γ-InSe (R3m) with As on 2% of the Se sites (3.4×10²⁰ cm⁻³), bulk layered crystal, periodic array of neutral dopants, site beside 3 In (in its layer's lower half, along z), at the undoped r2SCAN+rVV10 lattice, site symmetry 3m, no spin-orbit coupling
functional: r²SCAN on r²SCAN+rVV10 geometries
remark: not checked against measurements; another form is close in energy, and other methods may prefer it
shift of the valence band maximum on doping, referenced to the host atomic cores: 0.094 eV
valence-band-edge spectral weight after doping: 91 %
VBM weight on As: 6.2 %
CBM energy of the doped crystal relative to the pristine CBM, after alignment at the host cores: 0.037 eV
spectral weight retained by the conduction band edge: 99 %
percentage contribution of arsenic to the conduction band minimum (CBM): 0.8 %